Calculated properties

CoSbV in No. 216 by vdW-DF-cx (remark: doubtful) -> density of states N(E) averaged over approximately E_F ± 0.4 eV 0.997 states/eV per atom, spin polarisation of the electronic states near the Fermi level 84.89 %
SSe5TaY in No. 6 by PBE+D3(BJ) -> density of states N(E) averaged over approximately E_F ± 0.4 eV 0.268 states/eV per atom, energy of mixing ΔE_mix (reference states: YTaS6 and YTaSe6, both in space group Pm) 15.06 meV atom⁻¹
C5Si4Ta in No. 156, neutral point defect V_{Si} (site 1 of 4), 40-atom simulation cell by GGA-PBEsol -> density of states N(E) averaged over approximately E_F ± 0.4 eV 0.247 states/eV per atom
Ti2CN in R-3m, neutral C interstitial, 28-atom cell by GGA-PBE -> density of states N(E) averaged over approximately E_F ± 0.4 eV 0.319 states/eV per atom
FeIn2S4 in No. 141, point defect Ag_{Fe}, substitution level 1/4 by GGA-PBE -> density of states N(E) averaged over approximately E_F ± 0.4 eV 0.281 states/eV per atom, spin polarisation of the electronic states near the Fermi level -83.16 %, net magnetic moment of the simulation cell (spin only) 13 Bohr magnetons, largest local magnetic moment (spin contribution) 3.372 Bohr magnetons
C2Ge4Si3Sn3 in No. 25, point defect As_{Ge} (site 4 of 4), x_As = 12.5% by GGA-PBEsol -> density of states N(E) averaged over approximately E_F ± 0.4 eV 0.166 states/eV per atom
TiNbCuAl5 in P4/mmm by LAK -> density of states N(E) averaged over approximately E_F ± 0.4 eV 0.641 states/eV per atom
Sn3Si5 in R3m, neutral Si vacancy (site 5 of 5), 32-atom cell by GGA-PBE -> density of states N(E) averaged over approximately E_F ± 0.4 eV 0.169 states/eV per atom
HfTaCr4N6 in P3m1, neutral Hf-on-Ta antisite, 48-atom cell by r²SCAN (remark: not the ground state) -> density of states N(E) averaged over approximately E_F ± 0.4 eV 0.359 states/eV per atom, spin polarisation of the electronic states near the Fermi level 23.63 %, net magnetic moment of the simulation cell (spin only) 35.78 Bohr magnetons, largest local magnetic moment (spin contribution) 2.080 Bohr magnetons
GeSn5 in No. 1, point defect In_{Sn} (site 8 of 10), substitution level 1/20 by GGA-PBEsol -> density of states N(E) averaged over approximately E_F ± 0.4 eV 0.175 states/eV per atom
IrLaSi3 in No. 107, point defect As_{Si} (5-fold site), substitution level 1/15 by GGA-PBEsol -> density of states N(E) averaged over approximately E_F ± 0.4 eV 0.321 states/eV per atom
rock-salt BiLu in No. 225 by GGA-PBE -> density of states N(E) averaged over approximately E_F ± 0.4 eV 0.164 states/eV per atom
Mo3P5TaW in No. 156 by GGA-PBEsol -> density of states N(E) averaged over approximately E_F ± 0.4 eV 0.411 states/eV per atom
FeSe, As substituting for Se in a sheet, 12.5% As by DFT-LDA (remark: doubtful) -> density of states N(E) averaged over approximately E_F ± 0.4 eV 0.848 states/eV per atom
CGeSi2 in No. 115 by GGA-PBE -> density of states N(E) averaged over approximately E_F ± 0.4 eV 0.182 states/eV per atom
pyrite-type AuSb2, point defect Ga_{Au}, substitution level 1/8 by GGA-PBEsol -> density of states N(E) averaged over approximately E_F ± 0.4 eV 0.374 states/eV per atom
C6GeSi3 in No. 8, point defect Ga_{Si} (site 3 of 3), x_Ga = 16.7% by vdW-DF2 -> density of states N(E) averaged over approximately E_F ± 0.4 eV 0.114 states/eV per atom
Li3Pb in No. 225, point defect Bi_{Pb}, substitution level 1/8 by r²SCAN -> density of states N(E) averaged over approximately E_F ± 0.4 eV 0.303 states/eV per atom
Pt3SSe5 in No. 156, neutral point defect V_{Pt} (site 3 of 3), 36-atom simulation cell by DFT-LDA -> density of states N(E) averaged over approximately E_F ± 0.4 eV 0.354 states/eV per atom
Ag3Al4 in No. 139, neutral point defect N_{i}, 35-atom simulation cell by r²SCAN -> density of states N(E) averaged over approximately E_F ± 0.4 eV 0.315 states/eV per atom
delta′-NNb in No. 194 by GGA-PBE -> density of states N(E) averaged over approximately E_F ± 0.4 eV 0.207 states/eV per atom
Au in No. 225 by WC (remark: doubtful) -> density of states N(E) averaged over approximately E_F ± 0.4 eV 0.343 states/eV per atom
PbGe7 in P3m1, neutral Ge interstitial, 32-atom cell by GGA-PBE -> density of states N(E) averaged over approximately E_F ± 0.4 eV 0.197 states/eV per atom
IrPd in P4/mmm by GGA-PBEsol -> density of states N(E) averaged over approximately E_F ± 0.4 eV 1.298 states/eV per atom, ħω_p (directional average) 7.694 eV, bare in-plane plasma frequency ω_p,ab 7.770 eV, c-axis Drude plasma frequency 7.539 eV, orientationally averaged ρλ figure of merit 4.862 10⁻¹⁶ Ω m², in-plane ρλ product 4.956 10⁻¹⁶ Ω m²
famatinite Cu3S4Sb by GGA-PBEsol -> density of states N(E) averaged over approximately E_F ± 0.4 eV 0.322 states/eV per atom
Ge4NbTi in No. 22, neutral point defect V_{Nb}, 36-atom simulation cell by r²SCAN -> density of states N(E) averaged over approximately E_F ± 0.4 eV 0.362 states/eV per atom
C2SiW in No. 156, neutral point defect V_{W} (site 2 of 3), 48-atom simulation cell by GGA-PBE (remark: doubtful: the cell isn't fully relaxed) -> density of states N(E) averaged over approximately E_F ± 0.4 eV 0.364 states/eV per atom
Ge2SiSn in No. 25 by r²SCAN -> density of states N(E) averaged over approximately E_F ± 0.4 eV 0.030 states/eV per atom, energy of mixing ΔE_mix (reference states: SnGe and SiGe, both in space group Pmma) 46.05 meV atom⁻¹
Ir2La in No. 227, point defect Cu_{Ir}, x_Cu = 25% by SCAN -> density of states N(E) averaged over approximately E_F ± 0.4 eV 0.693 states/eV per atom
L12 PdAu3 in Pm-3m by GGA-PBEsol -> density of states N(E) averaged over approximately E_F ± 0.4 eV 0.372 states/eV per atom, ħω_p (directional average) 7.243 eV, orientationally averaged ρλ figure of merit 9.479 10⁻¹⁶ Ω m², alloy formation energy referenced to the Fm-3m phases of palladium and gold -76.03 meV atom⁻¹
W in No. 229, point defect Fe_{W}, substitution level 1/32 by SCAN -> density of states N(E) averaged over approximately E_F ± 0.4 eV 0.428 states/eV per atom, spin polarisation of the electronic states near the Fermi level 3.45 %, net magnetic moment of the simulation cell (spin only) 2.637 Bohr magnetons, largest local magnetic moment (spin contribution) 2.661 Bohr magnetons
NbCrN in P4/nmm, Cu substituting for Cr, under -1.2% of biaxial strain in the (001) plane, 25% Cu by LAK -> density of states N(E) averaged over approximately E_F ± 0.4 eV 0.434 states/eV per atom